At the DFT (PBEsol) level, ZnLi (space group R-3m) shows a unit-cell parameter a of 2.699 Å, a c-axis length of 13.62 Å, a density of 4.194 g/cm³ and a ⟨d_NN⟩ of 2.699 Å.
According to r2SCAN meta-GGA, Al2GaInN4 (space group P3m1) (remark: doubtful: it includes the strain energy of another functional's geometry) has a formation enthalpy of -0.90 eV per atom.
At the r2SCAN meta-GGA level, FePdNi2 (space group R3m) (-2% uniaxial strain along [0001]) shows a mean ε_trans of 0.582 %.
At the DFT (PBEsol) level, alpha-AlCuCl4 (shear strain of +3% between the [001] and [110] directions) shows an ε(0) of 4.6.
At the DFT-LDA level, SbFeO2F2 (space group C2/c) (under biaxial strain of +2% in the (100) plane, other dimensions fixed) shows a maximum spin magnetic moment on a single atom of 4.118 μ_B.
According to MACE-MPA-0 (machine-learned potential), Ge9Si (space group R3m) (+1% uniaxial deformation along [11-20]) has a strain energy E_s of 0.799 meV/atom and a σ (uniaxial, tension positive) of 1.106 GPa.
According to r2SCAN meta-GGA, Ir2Pt2SiGe3 (space group Pm) (same cell size and shape as Pt2Ni2SiGe3) has a D(E) averaged from about 0.2 eV below to about 0.2 eV above E_F of 0.135 states/eV per atom.
At the DFT (PBEsol) level, Ir5Ge2Si3 (space group P4/mmm) shows a calculated VBM–CBM gap of 0.00 eV.
At the DFT (PBE) level, Zn3ScC2 (space group P6/mmm) shows a formation enthalpy of 0.69 eV per atom.
At the MACE-MPA-0 (machine-learned potential) level, BeCu3O4 (space group Cm) shows a K_0 of 140 GPa.
At the DFT (PBEsol) level, an atomically thin sheet of GeBi2Te4 (both in-plane lattice constants changed by +0.5%) shows a strain energy E_s of 0.255 meV/atom and an avg. in-plane σ_2D (tension > 0) of 0.535 N/m.
According to PBE+D3(BJ), VHfS4 (space group P-3m1) has a formation enthalpy of -1.26 eV per atom.
At the PET-OMat-S (machine-learned potential) level, GaInPAs (space group R3m) (+1% isotropic strain within the (0001) plane) shows a strain energy E_s of 1.925 meV/atom and a half-trace of the in-plane stress tensor (compression negative) of 1.188 GPa.
According to HSE06@PBE, AlBiO3 (space group R3m) (under biaxial strain of +2.4% in the (0001) plane, other dimensions fixed) has a calculated VBM–CBM gap of 4.09 eV.
At the r2SCAN meta-GGA level, InGaN2 (space group P3m1) (+1.5% biaxial strain in the (0001) plane, other dimensions held) shows a strain energy E_s of 6.420 meV/atom and a half-trace of the in-plane stress tensor (compression negative) of 5.178 GPa.
At the DFT-LDA level, GaInCu2O4 (space group C2/m) (remark: without LO-TO splitting) shows a highest-frequency Γ mode without LO–TO splitting of 699 cm-1.